First-principles data

compound, case, method, remark, result
bare W(110), "tetrakis(dimethylamido)hafnium adsorbed on a full inhibitor layer of methoxytrimethylsilane (bound by SiMe3(OMe) → SiC4H11O* + ½ H2; 2.7 per nm²), less one molecule per cell,, 1.48 nm² cell", transition-state theory on r2SCAN+rVV10, not checked against measurements; with estimated vibrations, Arrhenius activation energy of molecular desorption (250 °C) 1.00 eV; log10 of the prefactor of molecular desorption in s⁻¹ (250 °C) 19.1; log10 of the rate constant of molecular desorption in s⁻¹ (150 °C) 7.2; log10 of the rate constant of molecular desorption in s⁻¹ (250 °C) 9.5; log10 of the rate constant of molecular desorption in s⁻¹ (350 °C) 11.0
a-SiO2 (4.1 OH/nm²), "tetrakis(dimethylamido)hafnium adsorbed on a full inhibitor layer of butyl(dimethylamino)dimethylsilane (bound by SiMe2(nBu)(NMe2) + H* → SiC6H15* + C2H7N; 2.1 per nm²), less one molecule per cell,, cell footprint 1.45 nm²", transition-state theory on rev-vdW-DF2//r2SCAN+rVV10, not checked against measurements; one patch of a glass that a learned potential made; the slab has a lower form; with estimated vibrations, Arrhenius activation energy of molecular desorption (250 °C) 0.91 eV; log10 of the rate constant of molecular desorption in s⁻¹ (150 °C) 8.3; log10 of the rate constant of molecular desorption in s⁻¹ (250 °C) 10.4; log10 of the rate constant of molecular desorption in s⁻¹ (350 °C) 11.7
amorphous HfO2 with 6.7 OH per nm², "SnCl4 adsorbed, 1.19 nm² cell", transition-state theory on ωB97M-V//r2SCAN+rVV10, not checked against measurements; one patch of a glass that a learned potential made, Arrhenius activation energy of molecular desorption (250 °C) 2.06 eV; log10 of the rate constant of molecular desorption in s⁻¹ (150 °C) -6.7; log10 of the rate constant of molecular desorption in s⁻¹ (250 °C) -1.9; log10 of the rate constant of molecular desorption in s⁻¹ (350 °C) 1.2; log10 of the rate constant of molecular desorption in s⁻¹ (450 °C) 3.5
"NH2/NH-terminated amorphous Si3N4 (4.3 NH2/nm², 4.3 NH/nm²)", "HfCl4 adsorbed on a full inhibitor layer of hexafluoroacetylacetone (enol) (bound by Hhfac + NH2* → C5HO2F6* + NH3; 1.7 per nm²), cell footprint 1.16 nm²", transition-state theory on HSE06-D3(BJ)//r2SCAN+rVV10, not checked against measurements; one patch of a glass that a learned potential made; the slab has a lower form; with estimated vibrations, Arrhenius activation energy of molecular desorption (250 °C) 0.84 eV; log10 of the rate constant of molecular desorption in s⁻¹ (150 °C) 8.8; log10 of the rate constant of molecular desorption in s⁻¹ (250 °C) 10.7; log10 of the rate constant of molecular desorption in s⁻¹ (350 °C) 12.0
a-TiO2 (4.1 OH/nm²), "tetrakis(dimethylamido)hafnium adsorbed on a full inhibitor layer of butanethiol (bound by BuSH + OH* → C4H9S* + H2O; 2.7 per nm²), cell footprint 1.46 nm²", transition-state theory on HSE06-D3(BJ)//r2SCAN+rVV10, not checked against measurements; one patch of a glass that a learned potential made; with estimated vibrations, Arrhenius activation energy of molecular desorption (250 °C) 1.87 eV; log10 of the rate constant of molecular desorption in s⁻¹ (150 °C) 0.7; log10 of the rate constant of molecular desorption in s⁻¹ (250 °C) 4.9; log10 of the rate constant of molecular desorption in s⁻¹ (350 °C) 7.8
bare Pt(111), "tetrakis(dimethylamido)hafnium adsorbed on a full inhibitor layer of ethanol (bound by EtOH → C2H5O* + ½ H2; 4.2 per nm²), less one molecule per cell,, 1.67 nm² cell", transition-state theory on optB88-vdW//r2SCAN+rVV10, not checked against measurements; with estimated vibrations, Arrhenius activation energy of molecular desorption (250 °C) 1.55 eV; log10 of the rate constant of molecular desorption in s⁻¹ (150 °C) 4.5; log10 of the rate constant of molecular desorption in s⁻¹ (250 °C) 8.1; log10 of the rate constant of molecular desorption in s⁻¹ (350 °C) 10.4
bare Mo(110), "tricarbonyl(cycloheptatriene)molybdenum adsorbed on a full inhibitor layer of aniline (bound by aniline → C6H6N* + ½ H2; 2.6 per nm²), 1.54 nm² cell", transition-state theory on optB88-vdW//r2SCAN+rVV10, not checked against measurements; its electronic state is in doubt; with estimated vibrations, Arrhenius activation energy of molecular desorption (250 °C) 0.71 eV; log10 of the rate constant of molecular desorption in s⁻¹ (150 °C) 9.5; log10 of the rate constant of molecular desorption in s⁻¹ (250 °C) 11.1; log10 of the rate constant of molecular desorption in s⁻¹ (350 °C) 12.2
pristine (100) surface of TiN, "MoO2Cl2 adsorbed on a full inhibitor layer of acetylacetone (enol) (bound by Hacac → C5H7O2* + ½ H2; 3.4 per nm²), less one molecule per cell,, cell footprint 1.78 nm²", transition-state theory on rev-vdW-DF2//r2SCAN+rVV10, "not checked against measurements; it binds more strongly between the inhibitors; the adsorbed precursor is ionized, so this holds only at about one per cell; with estimated vibrations", Arrhenius activation energy of molecular desorption (400 °C) 0.72 eV; log10 of the rate constant of molecular desorption in s⁻¹ (250 °C) 9.5; log10 of the rate constant of molecular desorption in s⁻¹ (400 °C) 11.1; log10 of the rate constant of molecular desorption in s⁻¹ (550 °C) 12.0
wurtzite-type CoO(0001) surface with a bridging OH coverage of 5.7 nm⁻² (model of the native oxide of Co), "tetrakis(dimethylamido)hafnium adsorbed on a full inhibitor layer of acetylacetone (enol) (bound by Hacac + OH* → C5H7O2* + H2O; 2.8 per nm²), cell footprint 1.40 nm²", transition-state theory on optB88-vdW//r2SCAN+rVV10, not checked against measurements; this method nearly closes the oxide's gap; with estimated vibrations, Arrhenius activation energy of molecular desorption (250 °C) 0.82 eV; log10 of the rate constant of molecular desorption in s⁻¹ (150 °C) 9.3; log10 of the rate constant of molecular desorption in s⁻¹ (250 °C) 11.2; log10 of the rate constant of molecular desorption in s⁻¹ (350 °C) 12.4
a-Al2O3 (7.2 OH/nm²), "MoO2Cl2 adsorbed on a full inhibitor layer of butylamine (bound by BuNH2 + OH* → C4H10N* + H2O; 3.6 per nm²), cell footprint 1.11 nm²", transition-state theory on HSE06-D3(BJ)//r2SCAN+rVV10, not checked against measurements; one patch of a glass that a learned potential made; the slab has a lower form; with estimated vibrations, Arrhenius activation energy of molecular desorption (400 °C) 1.11 eV; log10 of the rate constant of molecular desorption in s⁻¹ (250 °C) 7.0; log10 of the rate constant of molecular desorption in s⁻¹ (400 °C) 9.4; log10 of the rate constant of molecular desorption in s⁻¹ (550 °C) 10.9
clean Ru(0001), "(1-ethyl-1,4-cyclohexadiene)(ethylbenzene)ruthenium adsorbed on a full inhibitor layer of pyridine (bound by pyridine → pyridine*; 2.5 per nm²), cell footprint 1.57 nm²", transition-state theory on optB88-vdW//r2SCAN+rVV10, not checked against measurements; with estimated vibrations, Arrhenius activation energy of molecular desorption (250 °C) 1.10 eV; log10 of the rate constant of molecular desorption in s⁻¹ (150 °C) 6.0; log10 of the rate constant of molecular desorption in s⁻¹ (250 °C) 8.5; log10 of the rate constant of molecular desorption in s⁻¹ (350 °C) 10.2
"hydroxylated monoclinic ZrO2(-111), with 4.5 bridging OH per nm²", "ethanol adsorbed, 1.33 nm² cell", transition-state theory on rev-vdW-DF2//r2SCAN+rVV10, not checked against measurements; includes a rearrangement of the surface, Arrhenius activation energy of molecular desorption (250 °C) 1.17 eV; log10 of the rate constant of molecular desorption in s⁻¹ (150 °C) 3.2; log10 of the rate constant of molecular desorption in s⁻¹ (250 °C) 5.9; log10 of the rate constant of molecular desorption in s⁻¹ (350 °C) 7.7; log10 of the rate constant of molecular desorption in s⁻¹ (450 °C) 9.0
"Cu2O(100) with bridging OH at an areal density of 5.6/nm², standing in for copper's native oxide", "tricarbonyl(1,3-cyclohexadiene)ruthenium adsorbed, cell footprint 1.43 nm²", transition-state theory on optB88-vdW//r2SCAN+rVV10, not checked against measurements, Arrhenius activation energy of molecular desorption (250 °C) 0.70 eV; log10 of the rate constant of molecular desorption in s⁻¹ (150 °C) 9.4; log10 of the rate constant of molecular desorption in s⁻¹ (250 °C) 11.0; log10 of the rate constant of molecular desorption in s⁻¹ (350 °C) 12.0; log10 of the rate constant of molecular desorption in s⁻¹ (450 °C) 12.8
a-Ta2O5 (4.7 OH/nm²), "MoO2Cl2 adsorbed on a full inhibitor layer of ethanol (bound by EtOH + OH* → C2H5O* + H2O; 4.7 per nm²), less one molecule per cell,, cell footprint 1.27 nm²", transition-state theory on r2SCAN+rVV10, not checked against measurements; one patch of a glass that a learned potential made; the slab has a lower form; with estimated vibrations, Arrhenius activation energy of molecular desorption (400 °C) 1.20 eV; log10 of the prefactor of molecular desorption in s⁻¹ (400 °C) 18.8; log10 of the rate constant of molecular desorption in s⁻¹ (250 °C) 7.3; log10 of the rate constant of molecular desorption in s⁻¹ (400 °C) 9.9; log10 of the rate constant of molecular desorption in s⁻¹ (550 °C) 11.5
bare Cu(111), "RuO4 adsorbed on a full inhibitor layer of 1-hexyne (bound by BuCCH → C6H9* + ½ H2; 6.1 per nm²), 1.48 nm² cell", transition-state theory on r2SCAN+rVV10, "not checked against measurements; each molecule is taken to wait as the bound ion; it binds more strongly between the inhibitors; the adsorbed precursor is ionized, so this holds only at about one per cell; with estimated vibrations", Arrhenius activation energy of molecular desorption (250 °C) 0.98 eV; log10 of the prefactor of molecular desorption in s⁻¹ (250 °C) 15.4; log10 of the rate constant of molecular desorption in s⁻¹ (150 °C) 3.7; log10 of the rate constant of molecular desorption in s⁻¹ (250 °C) 6.0; log10 of the rate constant of molecular desorption in s⁻¹ (350 °C) 7.5
hexagonal-phase La2O3(0001) hydroxylated to 10.0 OH groups/nm², "aniline adsorbed, cell footprint 1.20 nm²", transition-state theory on ωB97M-V//r2SCAN+rVV10, "not checked against measurements; includes a rearrangement of the surface; the slab has a lower form; the surface has many forms, and lower ones may exist", Arrhenius activation energy of molecular desorption (250 °C) 1.05 eV; log10 of the rate constant of molecular desorption in s⁻¹ (150 °C) 5.3; log10 of the rate constant of molecular desorption in s⁻¹ (250 °C) 7.7; log10 of the rate constant of molecular desorption in s⁻¹ (350 °C) 9.3; log10 of the rate constant of molecular desorption in s⁻¹ (450 °C) 10.5